Computed values

In2GaAl2BAs6 (P1), Cm chemical order, 50% hetero-pairs / r2SCAN / relative energy taking the Cm atomic ordering with 30% unlike-species pairs as zero -2.205 meV atom⁻¹